Computed values

Calculations on MnFeCaGe<sub>2</sub> (I-4m2, no. 119) with mBEEF (remark: doubtful: it includes the strain energy of another functional's geometry) yield a formation energy per atom of -0.34 eV/atom.
With PET-OMat-S (machine-learned potential), we obtain for Ru<sub>3</sub>Ti (Pm-3m, no. 221) a formation energy per atom of -0.17 eV/atom.
Calculations on VGeAs (I4mm, no. 107) with optB88-vdW yield a formation energy per atom of -0.06 eV/atom.
Calculations on Ga<sub>2</sub>ZnZr (P4/mmm, no. 123) with RPA@r2SCAN yield a formation energy per atom of -0.53 eV/atom.
Calculations on Au<sub>2</sub>TaMg (P4/mmm, no. 123) with HSE06 (remark: doubtful: it includes the strain energy of another functional's geometry) yield a formation energy per atom of -0.25 eV/atom.
With r²SCAN, we obtain for Ba4SbICl4 (Cm) a formation energy per atom of -2.42 eV/atom.
With r²SCAN, we obtain for KPbSeI (R3m) a formation energy per atom of -1.18 eV/atom.
Calculations on InSr<sub>2</sub>O<sub>4</sub> (I4/mmm, no. 139) with SevenNet-0 (machine-learned potential) yield a formation energy per atom of -2.09 eV/atom.
With LAK, we obtain for ZnPt<sub>3</sub>Ag<sub>2</sub> (P4/mmm, no. 123) (remark: doubtful: it includes the strain energy of another functional's geometry) a formation energy per atom of -0.21 eV/atom.
Calculations on In4AlAs5 (I-4m2) with LDA (remark: doubtful: it includes the strain energy of another functional's geometry) yield a formation energy per atom of -0.24 eV/atom.
Calculations on ZrLa<sub>2</sub>CaO<sub>6</sub> (R3, no. 146) with PBEsol yield a formation energy per atom of -3.42 eV/atom.
With PBEsol, we obtain for ZnHgMg<sub>2</sub>Cd<sub>2</sub>S<sub>6</sub> (Cm, no. 8) a formation energy per atom of -0.85 eV/atom.
With r²SCAN, we obtain for AuIrCa (Imma, no. 74) a formation energy per atom of -0.52 eV/atom.
Calculations on CdMgO<sub>2</sub> (R-3m, no. 166) with LDA yield a formation energy per atom of -1.97 eV/atom.
Calculations on Zn7Se2Te5 (R3m) with PET-MAD-S 1.6 (machine-learned potential) yield a formation energy per atom of -0.65 eV/atom.
Calculations on Ga<sub>2</sub>Sc<sub>3</sub>N<sub>5</sub> (R-3m, no. 166) with optB88-vdW (remark: doubtful: it includes the strain energy of another functional's geometry) yield a formation energy per atom of -1.34 eV/atom.
Calculations on ordered MoS0.5Se0.5Te (R3m, #160) with HSE06 (remark: doubtful: it includes the strain energy of another functional's geometry) yield a formation energy per atom of -0.50 eV/atom.
Calculations on Nb<sub>2</sub>CN (Pmmn, no. 59) with MS0 (remark: doubtful: it includes the strain energy of another functional's geometry) yield a formation energy per atom of -0.76 eV/atom.
Calculations on AuAgPt<sub>2</sub> (P2/m, no. 10) with SevenNet-0 (machine-learned potential) yield a formation energy per atom of -0.01 eV/atom.
Calculations on M-NbYO<sub>4</sub> with HSE06 (remark: doubtful: it includes the strain energy of another functional's geometry) yield a formation energy per atom of -3.37 eV/atom.
With PBEsol, we obtain for InCuPt<sub>2</sub> (Pmmm, no. 47) a formation energy per atom of -0.33 eV/atom.
Calculations on In<sub>2</sub>TiZr<sub>3</sub>C<sub>2</sub> (P3m1, no. 156) with PET-MAD-S 1.6 (machine-learned potential) yield a formation energy per atom of -0.82 eV/atom.
With PBEsol, we obtain for Sn<sub>5</sub>Ge<sub>3</sub> (P1, no. 1) a formation energy per atom of 0.09 eV/atom.
With PBEsol, we obtain for Pb<sub>3</sub>Sr<sub>2</sub>BaSe<sub>4</sub>S<sub>2</sub> (C2, no. 5) a formation energy per atom of -1.30 eV/atom.